{"formula": "C14H13N3O4S", "sg": "No. 2", "xc": "r2SCAN+rVV10", "n-type DOS effective mass [m_e]": 6.9, "N_C (300 K) [per cm³]": 4.6e+20, "E_CB2 − E_CB1 [eV]": 0.11, "hole mass [m_e]": 4.7, "valence-band density-of-states effective mass [m_e]": 5.6, "effective density of states in the valence band at 300 K [per cm³]": 3.3e+20}
{"formula": "As2 Ge1 S6 Tl2", "sg": "No. 147", "xc": "r2SCAN+rVV10", "n-type DOS effective mass [m_e]": 0.38, "N_C (300 K) [per cm³]": 5.8e+18, "E_CB2 − E_CB1 [eV]": 1.38, "hole mass [m_e]": 1.1, "valence-band density-of-states effective mass [m_e]": 5.0, "effective density of states in the valence band at 300 K [per cm³]": 2.8e+20}
{"formula": "Cl9 Li1 Tl3 V2", "sg": "No. 12", "xc": "r2SCAN+U", "n-type DOS effective mass [m_e]": 12, "N_C (300 K) [per cm³]": 1e+21, "energy offset of the next same-spin conduction band [eV]": 1.93, "hole mass [m_e]": 28, "valence-band density-of-states effective mass [m_e]": 9.7, "effective density of states in the valence band at 300 K [per cm³]": 7.6e+20}
{"formula": "F7 O5 V4", "sg": "No. 1", "xc": "r2SCAN+U", "n-type DOS effective mass [m_e]": 6.7, "N_C (300 K) [per cm³]": 4.3e+20, "energy offset of the next same-spin conduction band [eV]": 0.14, "hole mass [m_e]": 9.2, "valence-band density-of-states effective mass [m_e]": 12, "effective density of states in the valence band at 300 K [per cm³]": 1.1e+21}
{"formula": "B2 BaS", "xc": "r2SCAN+rVV10", "n-type DOS effective mass [m_e]": 0.87, "N_C (300 K) [per cm³]": 2e+19, "E_CB2 − E_CB1 [eV]": 0.00, "hole mass [m_e]": 0.56, "valence-band density-of-states effective mass [m_e]": 1.7, "effective density of states in the valence band at 300 K [per cm³]": 5.6e+19}
{"formula": "K2InSn2Cl7", "sg": "Imm2", "xc": "r2SCAN+rVV10", "n-type DOS effective mass [m_e]": 1.3, "N_C (300 K) [per cm³]": 3.9e+19, "E_CB2 − E_CB1 [eV]": 0.26, "hole mass [m_e]": 0.55, "valence-band density-of-states effective mass [m_e]": 1.3, "effective density of states in the valence band at 300 K [per cm³]": 3.9e+19}
{"formula": "CuNb2O6", "sg": "C2", "xc": "r2SCAN meta-GGA", "n-type DOS effective mass [m_e]": 8.7, "N_C (300 K) [per cm³]": 6.4e+20, "energy offset of the next same-spin conduction band [eV]": 0.02, "separation between E_c↑ and E_c↓ [eV]": 1.27, "hole mass [m_e]": 9.0, "valence-band density-of-states effective mass [m_e]": 5.8}
{"formula": "B1 Fr1 H4", "sg": "No. 216", "xc": "r2SCAN meta-GGA", "n-type DOS effective mass [m_e]": 1.8, "N_C (300 K) [per cm³]": 6e+19, "E_CB2 − E_CB1 [eV]": 1.24, "hole mass [m_e]": 2.8, "valence-band density-of-states effective mass [m_e]": 14, "effective density of states in the valence band at 300 K [per cm³]": 1.3e+21}
{"formula": "Fe1 O12 Sb4", "sg": "No. 1", "xc": "r2SCAN+U", "n-type DOS effective mass [m_e]": 15, "N_C (300 K) [per cm³]": 1.4e+21, "energy offset of the next same-spin conduction band [eV]": 1.41, "hole mass [m_e]": 11, "valence-band density-of-states effective mass [m_e]": 8.8, "effective density of states in the valence band at 300 K [per cm³]": 6.5e+20}
{"formula": "Bi1 Ir2 O6", "sg": "No. 162", "xc": "r2SCAN meta-GGA", "n-type DOS effective mass [m_e]": 17, "N_C (300 K) [per cm³]": 1.8e+21, "energy offset of the next same-spin conduction band [eV]": 0.00, "hole mass [m_e]": 0.60, "valence-band density-of-states effective mass [m_e]": 3.3, "effective density of states in the valence band at 300 K [per cm³]": 1.5e+20}
{"formula": "Al2 Ba2 Cu1 F14 Mn1", "sg": "No. 15", "xc": "r2SCAN+U", "n-type DOS effective mass [m_e]": 16, "N_C (300 K) [per cm³]": 1.6e+21, "energy offset of the next same-spin conduction band [eV]": 0.00, "separation between E_c↑ and E_c↓ [eV]": 3.98, "valence-band density-of-states effective mass [m_e]": 15, "effective density of states in the valence band at 300 K [per cm³]": 1.5e+21}
{"formula": "Hf1 Li1 Rb1 Se3", "sg": "No. 11", "xc": "r2SCAN+rVV10", "n-type DOS effective mass [m_e]": 1.7, "N_C (300 K) [per cm³]": 5.6e+19, "E_CB2 − E_CB1 [eV]": 0.31, "hole mass [m_e]": 0.83, "valence-band density-of-states effective mass [m_e]": 1.9, "effective density of states in the valence band at 300 K [per cm³]": 6.5e+19}
{"formula": "Ca1 Mo1 O12 P3 Ti1", "sg": "No. 161", "xc": "r2SCAN+U", "n-type DOS effective mass [m_e]": 20, "N_C (300 K) [per cm³]": 2.3e+21, "energy offset of the next same-spin conduction band [eV]": 0.03, "valence-band density-of-states effective mass [m_e]": 30, "effective density of states in the valence band at 300 K [per cm³]": 4e+21, "separation of the two highest valence bands in the VBM spin channel [eV]": 0.00}
{"formula": "Ga7 In1 Sb8", "sg": "No. 216", "xc": "r2SCAN+rVV10", "n-type DOS effective mass [m_e]": 0.025, "N_C (300 K) [per cm³]": 9.6e+16, "E_CB2 − E_CB1 [eV]": 0.26, "hole mass [m_e]": 0.28, "valence-band density-of-states effective mass [m_e]": 1.0, "effective density of states in the valence band at 300 K [per cm³]": 2.5e+19}
{"formula": "AgZnNi2F8", "sg": "C2/m", "xc": "r2SCAN+U", "n-type DOS effective mass [m_e]": 4.8, "N_C (300 K) [per cm³]": 2.6e+20, "energy offset of the next same-spin conduction band [eV]": 3.50, "hole mass [m_e]": 15, "valence-band density-of-states effective mass [m_e]": 15, "effective density of states in the valence band at 300 K [per cm³]": 1.5e+21}
{"formula": "NaCuMnSe2", "sg": "P3m1", "xc": "r2SCAN meta-GGA", "n-type DOS effective mass [m_e]": 0.23, "N_C (300 K) [per cm³]": 2.8e+18, "energy offset of the next same-spin conduction band [eV]": 0.11, "hole mass [m_e]": 0.91, "valence-band density-of-states effective mass [m_e]": 2.2, "effective density of states in the valence band at 300 K [per cm³]": 8e+19}
{"formula": "Fe3 Mn2 O24 P6 W1", "sg": "No. 146", "xc": "r2SCAN+U", "n-type DOS effective mass [m_e]": 13, "N_C (300 K) [per cm³]": 1.2e+21, "energy offset of the next same-spin conduction band [eV]": 0.00, "separation between E_c↑ and E_c↓ [eV]": 0.21, "valence-band density-of-states effective mass [m_e]": 16, "effective density of states in the valence band at 300 K [per cm³]": 1.5e+21}
{"formula": "NaAg3TiS4", "sg": "P-43m", "xc": "r2SCAN meta-GGA", "n-type DOS effective mass [m_e]": 4.9, "N_C (300 K) [per cm³]": 2.7e+20, "E_CB2 − E_CB1 [eV]": 0.12, "hole mass [m_e]": 0.82, "valence-band density-of-states effective mass [m_e]": 2.0, "effective density of states in the valence band at 300 K [per cm³]": 7.3e+19}
{"formula": "Au2 Cs1 Rb1", "sg": "No. 38", "xc": "r2SCAN meta-GGA", "n-type DOS effective mass [m_e]": 0.61, "N_C (300 K) [per cm³]": 1.2e+19, "E_CB2 − E_CB1 [eV]": 1.42, "hole mass [m_e]": 0.39, "valence-band density-of-states effective mass [m_e]": 0.57, "effective density of states in the valence band at 300 K [per cm³]": 1.1e+19}
{"formula": "MgFeF4", "sg": "Cmmm", "xc": "r2SCAN+U", "n-type DOS effective mass [m_e]": 2.3, "N_C (300 K) [per cm³]": 8.6e+19, "energy offset of the next same-spin conduction band [eV]": 0.17, "hole mass [m_e]": 13, "valence-band density-of-states effective mass [m_e]": 18, "effective density of states in the valence band at 300 K [per cm³]": 2e+21}
{"formula": "Cl1 Co2 H3 O3", "sg": "No. 12", "xc": "r2SCAN+U", "n-type DOS effective mass [m_e]": 27, "N_C (300 K) [per cm³]": 3.6e+21, "energy offset of the next same-spin conduction band [eV]": 0.01, "separation between E_c↑ and E_c↓ [eV]": 0.01, "hole mass [m_e]": 2.3, "valence-band density-of-states effective mass [m_e]": 1.5}
{"formula": "Al1 Ga1 O4 Zn1", "sg": "No. 74", "xc": "r2SCAN meta-GGA", "n-type DOS effective mass [m_e]": 0.32, "N_C (300 K) [per cm³]": 4.4e+18, "E_CB2 − E_CB1 [eV]": 3.04, "hole mass [m_e]": 2.1, "valence-band density-of-states effective mass [m_e]": 6.6, "effective density of states in the valence band at 300 K [per cm³]": 4.3e+20}
{"formula": "Na2TlUCl6", "sg": "R3", "xc": "r2SCAN+U", "n-type DOS effective mass [m_e]": 1.6, "N_C (300 K) [per cm³]": 5.1e+19, "energy offset of the next same-spin conduction band [eV]": 0.09, "separation between E_c↑ and E_c↓ [eV]": 0.07, "valence-band density-of-states effective mass [m_e]": 36, "effective density of states in the valence band at 300 K [per cm³]": 5.4e+21}
{"formula": "Cl4 Cs2 Se1", "sg": "No. 139", "xc": "r2SCAN+rVV10", "n-type DOS effective mass [m_e]": 4.5, "N_C (300 K) [per cm³]": 2.4e+20, "E_CB2 − E_CB1 [eV]": 0.50, "hole mass [m_e]": 26, "valence-band density-of-states effective mass [m_e]": 21, "effective density of states in the valence band at 300 K [per cm³]": 2.5e+21}
{"formula": "Bi6 Fe4 O24 Zn3", "sg": "No. 2", "xc": "r2SCAN+U", "n-type DOS effective mass [m_e]": 0.30, "N_C (300 K) [per cm³]": 4.1e+18, "energy offset of the next same-spin conduction band [eV]": 1.05, "hole mass [m_e]": 9.2, "valence-band density-of-states effective mass [m_e]": 7.9, "effective density of states in the valence band at 300 K [per cm³]": 5.6e+20}
{"formula": "Fe1 S4 Zr2", "sg": "No. 8", "xc": "r2SCAN meta-GGA", "n-type DOS effective mass [m_e]": 2.7, "N_C (300 K) [per cm³]": 1.1e+20, "energy offset of the next same-spin conduction band [eV]": 0.03, "hole mass [m_e]": 1.1, "valence-band density-of-states effective mass [m_e]": 1.7, "effective density of states in the valence band at 300 K [per cm³]": 5.4e+19}
{"formula": "Li1 P1 Sr1", "sg": "No. 187", "xc": "r2SCAN meta-GGA", "n-type DOS effective mass [m_e]": 2.0, "N_C (300 K) [per cm³]": 6.9e+19, "E_CB2 − E_CB1 [eV]": 3.02, "hole mass [m_e]": 0.66, "valence-band density-of-states effective mass [m_e]": 1.3, "effective density of states in the valence band at 300 K [per cm³]": 3.9e+19}
{"formula": "Ba3 Na1 O20 Si6 Sm3", "sg": "No. 40", "xc": "r2SCAN meta-GGA", "n-type DOS effective mass [m_e]": 0.50, "N_C (300 K) [per cm³]": 9e+18, "E_CB2 − E_CB1 [eV]": 0.41, "hole mass [m_e]": 15, "valence-band density-of-states effective mass [m_e]": 11, "effective density of states in the valence band at 300 K [per cm³]": 9.1e+20}
{"formula": "K1 Li1 Te1", "sg": "No. 129", "xc": "r2SCAN+rVV10", "n-type DOS effective mass [m_e]": 0.27, "N_C (300 K) [per cm³]": 3.5e+18, "E_CB2 − E_CB1 [eV]": 0.50, "hole mass [m_e]": 1.1, "valence-band density-of-states effective mass [m_e]": 4.0, "effective density of states in the valence band at 300 K [per cm³]": 2e+20}
{"formula": "H4 Li1 N2 Rb1", "sg": "No. 62", "xc": "r2SCAN+rVV10", "n-type DOS effective mass [m_e]": 0.48, "N_C (300 K) [per cm³]": 8.4e+18, "E_CB2 − E_CB1 [eV]": 0.92, "hole mass [m_e]": 3.2, "valence-band density-of-states effective mass [m_e]": 4.7, "effective density of states in the valence band at 300 K [per cm³]": 2.5e+20}
{"formula": "O6 Se1 Sr1 V1", "sg": "No. 163", "xc": "r2SCAN meta-GGA", "n-type DOS effective mass [m_e]": 11, "N_C (300 K) [per cm³]": 9.1e+20, "energy offset of the next same-spin conduction band [eV]": 0.00, "hole mass [m_e]": 5.2, "valence-band density-of-states effective mass [m_e]": 8.1, "effective density of states in the valence band at 300 K [per cm³]": 5.8e+20}
{"formula": "C23H13Cl2NO", "sg": "P-1", "xc": "r2SCAN+rVV10", "n-type DOS effective mass [m_e]": 6.8, "N_C (300 K) [per cm³]": 4.5e+20, "E_CB2 − E_CB1 [eV]": 0.03, "hole mass [m_e]": 14, "valence-band density-of-states effective mass [m_e]": 10, "effective density of states in the valence band at 300 K [per cm³]": 7.9e+20}